Calculated properties

## Se6Sn2V (P-3m1, #164)
PET-OMat-S (machine-learned potential) results
remark: doubtful: it includes the strain energy of another functional's geometry
formation energy: -0.4 eV atom⁻¹